DFT results

crystal & space group & case & method & formation enthalpy [eV] \\
\hline
monoclinic Hf2 Li4 N5 Sc1 & P2$_{1}$/c & neutral V$_\text{N}$ center, N-rich growth conditions & r²SCAN & 4.40 \\
cubic Bi8 Rh7 Zr8 & F$\bar{4}$3m & neutral V$_\text{Zr}$ center, Zr-rich growth conditions & r²SCAN & 0.29 \\
tetragonal Hf2 Sb1 & I4/mmm & neutral V$_\text{Hf}$ center, Hf-rich growth conditions & r²SCAN & 1.01 \\
trigonal Hf2 N3 Rb1 & P$\bar{3}$m1 & neutral V$_\text{N}$ center, N-rich growth conditions & GGA-PBEsol & 3.51 \\
Na2CdO2 & I4/mmm & neutral Cd vacancy, Cd-rich & r²SCAN & 3.42 \\
rhombohedral ordered Cs$_{0.5}$K$_{0.5}$Si & R3 & neutral V$_\text{K}$ center, K-rich growth conditions & r²SCAN & 1.31 \\
rhombohedral Be1 Li1 O4 V1 & R3 & neutral Vac$_\text{O}$ center, O-rich growth conditions & r²SCAN & 5.60 \\
hexagonal Mn1 Se3 V2 & P6$_{3}$/mmc & neutral Vac$_\text{Mn}$ center, Mn-rich growth conditions & r²SCAN & 1.05 \\
orthorhombic Bi4 Cs5 La1 Te10 & Cmcm & neutral V$_\text{Te}$ center, Te-rich growth conditions & r²SCAN+rVV10 & 2.37 \\
hexagonal Mo3 Na1 Nb1 S2 Se6 & P6$_{3}$/mmc & neutral V$_\text{Se}$ center, Se-rich growth conditions & r²SCAN+rVV10 & 2.92 \\
hexagonal Mo1 N4 Si2 & P6$_{3}$/mmc & neutral V$_\text{N}$ center, N-rich growth conditions & r²SCAN & 4.40 \\
La2MgTiO6 & P21/c & neutral O vacancy, O-rich & r²SCAN+U & 6.67 \\
monoclinic As1 Cd2 I1 Sb2 & C2/c & neutral V$_\text{Cd}$ center, Cd-rich growth conditions & r²SCAN+rVV10 & 1.96 \\
Pb2ZrO6 & Pbcn & neutral O vacancy, O-rich & r²SCAN & 1.79 \\
hexagonal Hf1 Pd3 & P6$_{3}$/mmc & neutral V$_\text{Pd}$ center, Pd-rich growth conditions & r²SCAN & 2.21 \\
monoclinic Ca14 H2 O39 Ti13 & Pm & neutral V$_\text{Ti}$ center, Ti-rich growth conditions & r²SCAN+U & 2.06 \\
Li3GeBO5 & Pna21 & neutral Ge vacancy, Ge-rich & r²SCAN & 8.64 \\
rhombohedral B4 In3 La1 O12 & R32 & neutral V$_\text{O}$ center, O-rich growth conditions & r²SCAN & 5.48 \\
tetragonal Ga3 Mn1 Ru2 & P4/nmm & neutral V$_\text{Mn}$ center, Mn-rich growth conditions & r²SCAN & 0.13 \\
orthorhombic Nb1 Pd1 Te5 & Pmma & neutral V$_\text{Nb}$ center, Nb-rich growth conditions & r²SCAN+rVV10 & 4.18 \\
tetragonal Se2 Si1 Sr4 & I$\bar{4}$2d & neutral V$_\text{Se}$ center, Se-rich growth conditions & r²SCAN & 4.90 \\
hexagonal Ge1 Mg1 Sr2 Te1 & P6$_{3}$/mmc & neutral V$_\text{Te}$ center, Te-rich growth conditions & r²SCAN+rVV10 & 4.38 \\
Ba2CoNbO6 & I4/mmm & neutral O vacancy, O-rich & r²SCAN & 2.07 \\
FeSi-type PtGa & - & neutral V$_\text{Ga}$ center, Ga-rich growth conditions & GGA-PBEsol & 2.19 \\